formula; case; method; shortest adsorbate-to-substrate B–Rh bond distance [angstrom]; shortest adsorbate-to-substrate H–Rh bond distance [angstrom]; longest boron-hydrogen bond length in the adsorbate [angstrom]
BH2 on Rh(111) in the presence of preadsorbed acac (1.9 ligands/nm²); 1.57 nm² cell, acac: acetylacetonate; rev-vdW-DF2; 2.09; 1.64; 1.48